DFT results

r²SCAN predicts that Mg2Zn11 [Pm-3] has a bulk modulus B of 83 GPa. r²SCAN predicts that LaRh6Bi4 [P-6m2] has a bulk modulus B of 139 GPa.